Computed values

NbLu$_{3}$O$_{7}$ (space group Cmcm) by MACE-MPA-0+D3(BJ) (machine-learned potential) (remark: without LO-TO splitting) => highest Γ-point phonon frequency 924 cm^-1
CuNb (space group R$\bar{3}$m) by SevenNet-l3i5 (machine-learned potential) (remark: without LO-TO splitting) => highest Γ-point phonon frequency 175 cm^-1
AlBN$_{2}$ (space group R3m), biaxial ε$_{∥}$ = -2%, (0001) plane by GGA-PBEsol (remark: without LO-TO splitting) => highest Γ-point phonon frequency 1029 cm^-1
B2 AgMg (space group Pm$\bar{3}$m), biaxial ε$_{∥}$ = -1.5%, (001) plane by PET-OMAD-S (machine-learned potential) (remark: without LO-TO splitting) => highest Γ-point phonon frequency 216 cm^-1
fluorite-type cobalt disilicide, at p = 6 GPa by GGA-PBEsol (remark: without LO-TO splitting) => highest Γ-point phonon frequency 364 cm^-1
WNbS$_{4}$, free-standing 2D crystal, both in-plane lattice constants changed by +0.8% by r²SCAN (remark: without LO-TO splitting) => highest Γ-point phonon frequency 395 cm^-1
Si$_{2}$CGe (space group I$\bar{4}$2d), biaxial ε$_{∥}$ = +1%, (001) plane by DFT-LDA (remark: without LO-TO splitting) => highest Γ-point phonon frequency 705 cm^-1
Zn$_{3}$CdS$_{4}$ (space group P3m1) by GGA-PBEsol (remark: without LO-TO splitting) => highest Γ-point phonon frequency 342 cm^-1
SnHfO$_{4}$ (space group Cmmm), under uniaxial strain of +2.4% in the [001] direction, other dimensions fixed by PET-MAD-S 1.6+D3(BJ) (machine-learned potential) (remark: without LO-TO splitting) => highest Γ-point phonon frequency 762 cm^-1
LiAlF4 (space group Cmmm) by GGA-PBEsol (remark: without LO-TO splitting) => highest Γ-point phonon frequency 687 cm^-1
Ga$_{2}$MgLi (space group P2/m) by MACE-MPA-0 (machine-learned potential) (remark: without LO-TO splitting) => highest Γ-point phonon frequency 322 cm^-1
NbVK$_{2}$O$_{6}$ (space group Fm$\bar{3}$m) by MACE-MPA-0 (machine-learned potential) (remark: without LO-TO splitting) => highest Γ-point phonon frequency 824 cm^-1